Computed values

Task: estimate the transition-state theory on optB88-vdW//r2SCAN+rVV10 result for the reaction Ru(EtCp)* + H2 → RuH(EtCp)* + H* (with that H on an atom that held the fragment) on methylated amorphous SiO2 (a model of SiOCH), with 2.8 Si-CH3 and 1.4 OH per nm², carrying the product of O-H* + Ru(EtCp)2 → O-Ru(EtCp)* + EtCpH (1.45 nm² cell, gas at 10 Pa) (remark: not checked against measurements; one patch of a glass that a learned potential made; the precursor's own reaction is doubtful; the slab may have a lower form).
Answer: Arrhenius activation energy referenced to the adsorbed state at 250 °C 0.96 eV, log10(k/s⁻¹) from the adsorbed state at 250 °C 3.9 and log10 of forward reaction events per site per second at 250 °C, disregarding the reverse reaction -3.4